Simulation summary

monoclinic AgCO₂ [P2₁/c], p-type carriers; HSE06 + spin-orbit coupling; highest power factor over relaxation time (300 K): 30 ×10¹⁰ W/(m K² s); highest power factor over relaxation time (600 K): 40 ×10¹⁰ W/(m K² s); highest power factor over relaxation time (900 K): 42 ×10¹⁰ W/(m K² s)